When the reaction SnH<sub>2</sub>(PH<sub>3</sub>)(g) → SnH(PH<sub>3</sub>)(g) + H(g) is calculated with r2SCAN-D4//ωB97X-D3(BJ) (remark: not checked against measurements), the bond dissociation energy at 0 K is 2.58 eV.

When the removal of NCO from gaseous Hf(NCO)<sub>2</sub> to leave Hf(NCO) is calculated with ωB97M-V//ωB97X-D3(BJ) (remark: not checked against measurements), the bond dissociation energy at 0 K is 5.33 eV.

When the gas-phase dissociation Ir(CO)3 → Ir(CO)2 + CO is calculated with CCSD(T)//ωB97X-D3(BJ) (remark: not checked against measurements), the bond dissociation energy at 0 K is 1.32 eV.

When the gas-phase dissociation SiCpCl → SiCp + Cl is calculated with ωB97M-V//ωB97X-D3(BJ) (remark: not checked against measurements), the bond dissociation energy at 0 K is 4.62 eV.

We ran CCSD(T)//ωB97X-D3(BJ) on the gas-phase dissociation TiCl(OMe) → TiCl + OCH3 (remark: not checked against measurements) and found that its bond dissociation energy at 0 K is 5.11 eV.

We ran r2SCAN-D4//ωB97X-D3(BJ) on the gas-phase dissociation InMe2(nBu) → InMe(nBu) + CH3 (remark: not checked against measurements) and found that its bond dissociation energy at 0 K is 2.42 eV.

We ran B2GP-PLYP-D3(BJ)//ωB97X-D3(BJ) on the removal of SH from gaseous Se(SH)<sub>2</sub> to leave Se(SH) (remark: not checked against measurements) and found that its bond dissociation energy at 0 K is 2.09 eV.

We ran CCSD(T)//ωB97X-D3(BJ) on Cl atom loss from gaseous RhCl(NH2) to form Rh(NH2) (remark: not checked against measurements; a ground state's spin is unsure) and found that its bond dissociation energy at 0 K is 3.49 eV.

We ran CCSD(T)//ωB97X-D3(BJ) on the gas-phase dissociation InMe2(OH2) → InMe(OH2) + CH3 (remark: not checked against measurements) and found that its bond dissociation energy at 0 K is 1.10 eV.

When the reaction GeH(g) → Ge(g) + H(g) is calculated with PBE0-D3(BJ)//ωB97X-D3(BJ) (remark: not checked against measurements; an atom's spin-orbit lowering may be too small), the bond dissociation energy at 0 K is 2.73 eV.

We ran ωB97M-V//ωB97X-D3(BJ) on the gas-phase dissociation HfCl4(PMe3) → HfCl4 + PMe3 (remark: not checked against measurements) and found that its bond dissociation energy at 0 K is 1.05 eV.

When the gas-phase dissociation AlH3(OMe2) → AlH3 + Me2O is calculated with r2SCAN-D4//ωB97X-D3(BJ) (remark: not checked against measurements), the bond dissociation energy at 0 K is 1.00 eV.

When the gas-phase dissociation BMe(OEt) → BMe + OEt is calculated with ωB97M-V//ωB97X-D3(BJ) (remark: not checked against measurements; a structure keeps a stray imaginary mode), the bond dissociation energy at 0 K is 4.51 eV.

When the gas-phase dissociation Hf(OMe)4(NHMe2) → Hf(OMe)4 + HNMe2 is calculated with B2GP-PLYP-D3(BJ)//ωB97X-D3(BJ) (remark: not checked against measurements), the bond dissociation energy at 0 K is 0.81 eV.

When the reaction SiH<sub>2</sub>(NH<sub>2</sub>)(g) → SiH(NH<sub>2</sub>)(g) + H(g) is calculated with CCSD(T)//ωB97X-D3(BJ) (remark: not checked against measurements), the bond dissociation energy at 0 K is 2.15 eV.

When the gas-phase dissociation Si(OH)2(OEt)2 → Si(OH)(OEt)2 + OH is calculated with B2GP-PLYP-D3(BJ)//ωB97X-D3(BJ) (remark: not checked against measurements), the bond dissociation energy at 0 K is 5.83 eV.

When the gas-phase dissociation SiMe3(NHtBu) → SiMe2(NHtBu) + CH3 is calculated with r2SCAN-D4//ωB97X-D3(BJ) (remark: not checked against measurements), the bond dissociation energy at 0 K is 3.54 eV.

We ran r2SCAN-D4//ωB97X-D3(BJ) on the reaction InH<sub>2</sub>I(g) → InHI(g) + H(g) (remark: not checked against measurements) and found that its bond dissociation energy at 0 K is 2.74 eV.

We ran CCSD(T)//ωB97X-D3(BJ) on the removal of OH from gaseous YI<sub>2</sub>(OH) to leave YI<sub>2</sub> (remark: not checked against measurements) and found that its bond dissociation energy at 0 K is 5.69 eV.

When the gas-phase dissociation SiPh(OMe)2 → Si(OMe)2 + Ph is calculated with PBE0-D3(BJ)//ωB97X-D3(BJ) (remark: not checked against measurements), the bond dissociation energy at 0 K is 2.24 eV.

When the gas-phase dissociation RuCpH → RuCp + H is calculated with ωB97M-V//ωB97X-D3(BJ) (remark: not checked against measurements), the bond dissociation energy at 0 K is 3.16 eV.

When the gas-phase dissociation Mo(NtBu)Cl2 → Mo(NtBu)Cl + Cl is calculated with ωB97M-V//ωB97X-D3(BJ) (remark: not checked against measurements), the bond dissociation energy at 0 K is 4.24 eV.

When the reaction CH<sub>2</sub>Cl<sub>2</sub>(g) → CH<sub>2</sub>Cl(g) + Cl(g) is calculated with PBE0-D3(BJ)//ωB97X-D3(BJ) (remark: not checked against measurements), the bond dissociation energy at 0 K is 3.30 eV.

We ran r2SCAN-D4//ωB97X-D3(BJ) on the gas-phase dissociation SnMe(OMe)3 → SnMe(OMe)2 + OCH3 (remark: not checked against measurements) and found that its bond dissociation energy at 0 K is 2.97 eV.

We ran CCSD(T)//ωB97X-D3(BJ) on the reaction Sc(OH)(g) → Sc(g) + OH(g) (remark: not checked against measurements) and found that its bond dissociation energy at 0 K is 5.11 eV.

We ran r2SCAN-D4//ωB97X-D3(BJ) on the gas-phase dissociation BEt2Cl → BEt2 + Cl (remark: not checked against measurements) and found that its bond dissociation energy at 0 K is 5.24 eV.

When the gas-phase dissociation ZrCl2Br2 → ZrClBr2 + Cl is calculated with PBE0-D3(BJ)//ωB97X-D3(BJ) (remark: not checked against measurements), the bond dissociation energy at 0 K is 4.85 eV.

When the gas-phase dissociation ZrMeCl → ZrMe + Cl is calculated with B2GP-PLYP-D3(BJ)//ωB97X-D3(BJ) (remark: not checked against measurements; a ground state's spin is unsure; spin-contaminated), the bond dissociation energy at 0 K is 5.26 eV.

When the reaction SiF<sub>3</sub>(OAc)(g) → SiF<sub>2</sub>(OAc)(g) + F(g) is calculated with r2SCAN-D4//ωB97X-D3(BJ) (remark: not checked against measurements), the bond dissociation energy at 0 K is 6.82 eV.

When the gas-phase dissociation AlCp → Al + Cp is calculated with B2GP-PLYP-D3(BJ)//ωB97X-D3(BJ) (remark: not checked against measurements), the bond dissociation energy at 0 K is 4.01 eV.

When the gas-phase dissociation ZnEt(OMe) → Zn(OMe) + C2H5 is calculated with PBE0-D3(BJ)//ωB97X-D3(BJ) (remark: not checked against measurements), the bond dissociation energy at 0 K is 2.82 eV.

When the gas-phase dissociation Cu(NMe2)2 → Cu(NMe2) + NMe2 is calculated with r2SCAN-D4//ωB97X-D3(BJ) (remark: not checked against measurements), the bond dissociation energy at 0 K is 3.01 eV.